r2SCAN+rVV10 predicts that Rb₂Tm₂PuS₆ (space group C2/m) has a formation enthalpy of -2.07 eV/atom.